Task: estimate the r2SCAN+rVV10 result for C22H26F6N6O8PtS2 (space group P-1, No. 2).
Answer: E_coh (SOC) 4.66 eV per atom

Q: What does DFT-r2SCAN give for OsO(PO4) (space group C2/c, No. 15)?
A: The E_coh (SOC) is 5.33 eV per atom.